hybrid DFT (HSE06) gives the Sn_Si–Cu_i center in alpha-quartz silica (charge +2, spin 1/2, about C1 symmetry) a total spin population on the Cu atoms of 0.78 electrons, a total spin population on the O atoms of 0.21 electrons, a total spin population on the Si atoms of 0.00 electrons and a total spin population on the Sn atoms of 0.00 electrons.